First-principles data

TiFe₃Co₈Si₄ [Pm3̄m] by r2SCAN => net magnetic moment 1.25 μB/atom
CuTa3O8 [P21/c] by HSEsol => net magnetic moment 0.00 μB/atom
Fe2Ir [Cmcm] by r2SCAN => net magnetic moment 2.34 μB/atom
Y₂Te₃ [P2/m] by rev-vdW-DF2 => net magnetic moment 0.00 μB/atom